Computed values

At the r2SCAN+rVV10//rev-vdW-DF2 level, CH3NH(ads) → CH2NH(ads) + H(ads) on Al-terminated RuAl(100) (remark: the same calculation in rev-vdW-DF2 missed its lab check) shows an activation barrier from the adsorbed reactant of 1.46 eV.
At the optB88-vdW//rev-vdW-DF2 level, CH3C(O)CHCHC(CC)CC* → CH2C(O)CHCHC(CC)CC* + H* on Ru(10-11) (remark: the same calculation in rev-vdW-DF2 missed its lab check; the barrier may be far too high, as the path may not begin at the reactant's lowest pose) shows an activation barrier from the adsorbed reactant of 0.68 eV.